Computed values

1. W2SSeTe2 (space group P3m1), neutral missing Se atom (V_{Se}), 24-atom cell: r2SCAN+rVV10 average outward movement of the atoms coordinating the defect site -0.046 angstrom, maximum change in position of a host atom 0.052 angstrom
2. (100) monoclinic La$_3$IrPt$_2$ surface (space group C2/m, #12), slab thickness = 20.6 Å: r2SCAN electron work function 3.1 eV